First-principles data

cubic OsAl in Pm-3m, No. 221, Be dissolved, chemical potentials bounded by the elemental phases or spontaneous vacancy formation, competing compounds not considered | r2SCAN (remark: this method missed its lab check; this route is in doubt) | equilibrium activation energy for diffusion by the Os vacancy mechanism, relative to its most stable site (Os-rich limit): 4.40 eV | equilibrium Ea for Al-vacancy-assisted diffusion from the ground-state site, Os-rich: 5.94 eV | equilibrium Ea for Os-vacancy-assisted diffusion from the ground-state site, Al-rich: 3.19 eV | equilibrium activation energy for diffusion by the Al vacancy mechanism, relative to its most stable site (Al-rich limit): 8.28 eV